DFT results

With HSE06 ΔSCF on r²SCAN+rVV10 geometries, we obtain for a surface Hf atom (bonded to 6 O, and to O of the adsorbate; 1.6 Å below the adsorbate-free surface's top heavy atom) beside the adsorbed product of the step O-SiMe2(NMe2)* + H2O → O-SiMe2(OH)* + HNMe2 (earlier: SiMe2(NMe2)2 binds at O-H and loses NMe2 as HNMe2) on hydroxylated monoclinic HfO2(-111) surface (2.3 terminal OH/nm², 2.3 bridging OH/nm²) (coverage 0.76 per nm²) (remark: its lab check passed, but had no case like this; its calibration, in a metal, may not carry over; the product may have lower forms; less sure for a transition metal in a compound) a Hf 4f7/2 BE (vs. E_vac of the adsorbate-free surface, one-point calibration to experiment) of 21.57 eV.